Calculated properties

When gaseous YCl(OtBu) (name: (tert-butoxo)chloroyttrium) is calculated with ωB97M-V//ωB97X-D3(BJ) (remark: not checked against measurements), the adiabatic ionization energy is 5.82 eV.
When gaseous TeMe(NEt2) (name: (diethylamido)(methyl)tellurium) is calculated with PBE0-D3(BJ)//ωB97X-D3(BJ) (remark: not checked against measurements; the ion is at best metastable), the adiabatic ionization energy is 6.83 eV.
We ran ωB97M-V//ωB97X-D3(BJ) on gaseous V(NHMe)3 (name: tris(methylamido)vanadium) (remark: not checked against measurements) and found that its adiabatic ionization energy is 6.34 eV.
We ran ωB97M-V//ωB97X-D3(BJ) on gaseous Mn(CO)2(NH3) (name: amminedicarbonylmanganese) (remark: not checked against measurements; spin-contaminated) and found that its adiabatic ionization energy is 5.30 eV.
When gaseous CdCl2 (name: cadmium dichloride) is calculated with PBE0-D3(BJ)//ωB97X-D3(BJ) (remark: not checked against measurements; this method's vertical and adiabatic electronic energies are in an impossible order, so at least one is poor), the adiabatic ionization energy is 11.09 eV.
When gaseous Cu(thd)2 (name: bis(2,2,6,6-tetramethyl-3,5-heptanedionato)copper) is calculated with B2GP-PLYP-D3(BJ)//ωB97X-D3(BJ) (remark: not checked against measurements; a ground state's spin is unsure), the adiabatic ionization energy is 7.66 eV.
We ran ωB97M-V//ωB97X-D3(BJ) on gaseous Mo(CO)3(py) (name: tricarbonyl(pyridine)molybdenum) (remark: not checked against measurements) and found that its adiabatic ionization energy is 6.55 eV.
We ran B2GP-PLYP-D3(BJ)//ωB97X-D3(BJ) on gaseous LaCl3(thf) (name: trichloro(tetrahydrofuran)lanthanum) (remark: not checked against measurements) and found that its adiabatic ionization energy is 9.46 eV, its adiabatic electron affinity is 0.53 eV and its anion vertical detachment energy is 1.10 eV.